Computed values

When the transition state for diffusion of S into the Si-terminated tetragonal MoSi2(112) surface (S coverage 1.2 atoms/nm², between the most stable surface site and the most stable subsurface site up to 2.15 Å deep) is calculated with rev-vdW-DF2 (remark: rough, as the saddle is mainly a motion of other atoms; the saddle leads to a state with a displaced host atom), the lower of the two S vibrational frequencies perpendicular to the path (host atoms fixed) is 309 1/cm and the frozen-host vibration frequency of the sulfur atom for the harder of its two modes transverse to the path is 427 1/cm.
When S at a subsurface interstitial site of Al-terminated θ-CuAl$_2$(001) (1.4 S nm⁻², minimum-energy site for 2.15 Å ≤ depth ≤ 5 Å) is calculated with rev-vdW-DF2, the ν$_{min}$(S) (lowest of 3 modes, fixed host) is 275 1/cm, the median of the three sulfur vibration frequencies in the rigid-lattice approximation is 289 1/cm and the ν$_{max}$(S) (highest of 3 modes, fixed host) is 313 1/cm.
We ran rev-vdW-DF2 on the S adatom on Cu(110) (sulfur in the energetically favored site, area density 1.8 nm⁻²) and found that its ν$_{min}$(S) (lowest of 3 modes, fixed host) is 125 1/cm, its median of the three sulfur vibration frequencies in the rigid-lattice approximation is 166 1/cm and its ν$_{max}$(S) (highest of 3 modes, fixed host) is 226 1/cm.
When atomic S on the Al-terminated RuAl(100) surface (1.4 S atoms/nm², most stable site) is calculated with rev-vdW-DF2, the ν$_{min}$(S) (lowest of 3 modes, fixed host) is 83 1/cm, the median of the three sulfur vibration frequencies in the rigid-lattice approximation is 89 1/cm and the ν$_{max}$(S) (highest of 3 modes, fixed host) is 217 1/cm.
We ran rev-vdW-DF2 on the S adatom on Ru(0001) (sulfur in the energetically favored site, area density 1.7 nm⁻²) and found that its ν$_{min}$(S) (lowest of 3 modes, fixed host) is 218 1/cm, its median of the three sulfur vibration frequencies in the rigid-lattice approximation is 225 1/cm and its ν$_{max}$(S) (highest of 3 modes, fixed host) is 335 1/cm.